DFT results

With DD-r2SCAN, we obtain for beryllium substituting for silicon adjacent to vanadium substituting for silicon in 4H-silicon carbide (lowest-energy configuration for each charge state) (remark: not checked against measurements) a lowest principal value of the elastic dipole (positive if it expands the crystal) (charge -1, Fermi level at the valence band top) of -0.8 eV, a middle principal value of the elastic dipole (positive if it expands the crystal) (charge -1, Fermi level at the valence band top) of 1.7 eV and a highest principal value of the elastic dipole (positive if it expands the crystal) (charge -1, Fermi level at the valence band top) of 3.7 eV.
With HSE06, we obtain for strontium substituting for hafnium adjacent to a hydrogen interstitial in ferroelectric orthorhombic hafnia (lowest-energy configuration for each charge state) (remark: not checked against measurements) a lowest principal value of the elastic dipole (positive if it expands the crystal) (charge -3, Fermi level at the valence band top) of 14.5 eV, a middle principal value of the elastic dipole (positive if it expands the crystal) (charge -3, Fermi level at the valence band top) of 22.4 eV and a highest principal value of the elastic dipole (positive if it expands the crystal) (charge -3, Fermi level at the valence band top) of 35.8 eV.
Calculations on carbon substituting for oxygen adjacent to niobium substituting for zirconium in baddeleyite (zirconium dioxide) (lowest-energy configuration for each charge state) with r2SCAN (remark: not checked against measurements) yield a lowest principal value of the elastic dipole (positive if it expands the crystal) (charge -1, Fermi level at the valence band top) of -1.1 eV, a middle principal value of the elastic dipole (positive if it expands the crystal) (charge -1, Fermi level at the valence band top) of 1.4 eV and a highest principal value of the elastic dipole (positive if it expands the crystal) (charge -1, Fermi level at the valence band top) of 5.0 eV.
With DD-r2SCAN, we obtain for Mg on Al's site next to Zr on Al's site in wurtzite AlN [P63mc] (in its lowest form at each charge) (remark: not checked against measurements) a lowest principal value of the elastic dipole (positive if it expands the crystal) (charge 0) of 10.7 eV, a middle principal value of the elastic dipole (positive if it expands the crystal) (charge 0) of 20.7 eV and a highest principal value of the elastic dipole (positive if it expands the crystal) (charge 0) of 22.0 eV.
Calculations on Mg on Al's site next to a vacancy of O in θ-Al2O3 [C2/m] (in its lowest form at each charge) with DD-r2SCAN (remark: not checked against measurements) yield a lowest principal value of the elastic dipole (positive if it expands the crystal) (charge +1, Fermi level at the valence band top) of 3.5 eV, a middle principal value of the elastic dipole (positive if it expands the crystal) (charge +1, Fermi level at the valence band top) of 4.7 eV and a highest principal value of the elastic dipole (positive if it expands the crystal) (charge +1, Fermi level at the valence band top) of 13.8 eV.